Calculated properties

Stillinger-Weber (force field) predicts that Hg2SeTe (#115) (+5.4% shear strain between [110] and [001]) has a lowest ω_opt(Γ) (< 0 if imaginary) of 57.96 cm-1.

rev-vdW-DF2 predicts that AsTe (#225) (-1% biaxial strain in the (001) plane) has a lowest ω_opt(Γ) (< 0 if imaginary) of 136.6 cm-1.

WC gives Sr2N (strontium subnitride) (#166) a lowest ω_opt(Γ) (< 0 if imaginary) of 107.5 cm-1.

MACE-MPA-0 (machine-learned potential) predicts that K2La2Sb2O (#44) has a lowest ω_opt(Γ) (< 0 if imaginary) of 29.51 cm-1.

GFN1-xTB (tight binding) predicts that a freestanding sheet of WSSe (-2.4% biaxial strain in its plane) has a lowest ω_opt(Γ) (< 0 if imaginary) of 216.6 cm-1.

PET-MAD-S 1.6 (machine-learned potential) predicts that MgCu7S6Se2 (P3m1) has a lowest ω_opt(Γ) (< 0 if imaginary) of 22.64 cm-1.

PET-OMat-S (machine-learned potential) predicts that Ni3Co3Sn2 (#25) has a lowest ω_opt(Γ) (< 0 if imaginary) of 95.76 cm-1.

DFT-PBEsol gives LaYO3 (lanthanum yttrium oxide) (#156) (at 10 GPa) a lowest ω_opt(Γ) (< 0 if imaginary) of 134.0 cm-1 and a one-third of the trace of the high-frequency dielectric tensor of 4.809.

PET-OMat-S (machine-learned potential) gives Al2NP (#156) (-2.4% biaxial strain in the (0001) plane) a lowest ω_opt(Γ) (< 0 if imaginary) of 174.2 cm-1.

DFT-PBEsol predicts that YSc4InN6 (#8) (+1.2% shear strain between [010] and [001]) has a lowest ω_opt(Γ) (< 0 if imaginary) of 119.4 cm-1.

PET-OMAD-S (machine-learned potential) predicts that MgZnSe2 (R3m) has a lowest ω_opt(Γ) (< 0 if imaginary) of 49.06 cm-1.

PET-OMAD-S (machine-learned potential) gives LiCuBr2 (#31) a lowest ω_opt(Γ) (< 0 if imaginary) of 32.21 cm-1.

PET-OMat-S (machine-learned potential) gives InGaNAs (Pmm2) a lowest ω_opt(Γ) (< 0 if imaginary) of 85.88 cm-1.

DFT-r2SCAN gives NiV2 (Fm-3m) a lowest ω_opt(Γ) (< 0 if imaginary) of 222.5 cm-1.

DFT-PBEsol gives bromellite (beryllium oxide) (+1% biaxial strain in the (0001) plane, other dimensions held) a lowest ω_opt(Γ) (< 0 if imaginary) of 325.0 cm-1 and a one-third of the trace of the high-frequency dielectric tensor of 3.129. Measurements on unstrained BeO (P63mc) find an electronic permittivity of 2.95 (square of refractive index).

DFT-r2SCAN gives Ga4PAs3 (#8) a lowest ω_opt(Γ) (< 0 if imaginary) of 61.99 cm-1.